Crystal, Symmetry, Case, Method, Remark, Principal ³¹P hyperfine value (smallest in size) [MHz], Principal ³¹P hyperfine value (middle in size) [MHz], Principal ³¹P hyperfine value (largest in size) [MHz]
indium phosphide, -, "substitutional Si on the P site, charge 0, spin 1/2, about Cs symmetry, nucleus: P with 4 In at 2.56 to 2.59 Å, 4.14 Å from the atom with the most spin, mean of 2 alike", DFT-HSE06, sensitive to the k-mesh; the isotropic part lacks core polarization, 2.22, 2.86, 68.4
zinc-blende GaP, F-43m, "Cr on Ga's site, charge 0, spin 3/2, about C3v symmetry, nucleus: P with 4 Ga at 2.36 to 2.37 Å, 5.93 Å from the atom with the most spin, mean of 6 alike", DFT-HSE06, the isotropic part lacks core polarization, -1.20, -1.24, -5.77